{"formula": "LiNbO3-type ZnSnO3", "sg": "R3c", "case": "W substituting for Zn, 1 in 8", "lab value": "undoped ZnSnO3 (R3c): band gap = 3.4 eV", "xc": "HSE06", "remark": "doubtful: the moment doesn't fit the electron count, so bands are partly filled on this k-mesh", "calculated largest gap near E_F [eV]": 2.726, "calculated energy of the lowest unoccupied state relative to the highest occupied state [eV]": 0.000, "total spin magnetic moment of the cell [μ_B]": 3, "maximum site-projected spin moment [μ_B]": 1.657}